Calculated properties

Calculations on the reaction Ru(CH3C(O)CHC(CH2)O)(acac)2* → Ru(acac)2* + CH3C(O)CHC(CH2)O* on Ru(0001) precovered with 15.7 Si per nm² (1.59 nm² cell, acac: acetylacetonate) with rev-vdW-DF2 (remark: the search may have missed a lower arrangement of the layer) yield a r(Ru···O) of the scissile bond in the transition structure of 2.75 Å, an absolute value of the transition-state imaginary frequency, frozen slab of 63 cm^-1, a net QTAIM charge on the adsorbate in the transition state of -4.43 e and a ΔZPE‡ (forward) of -0.02 eV.